[r2SCAN+D4] triclinic MoO₃·H₂O (P1): theoretical bandgap = 2.26 eV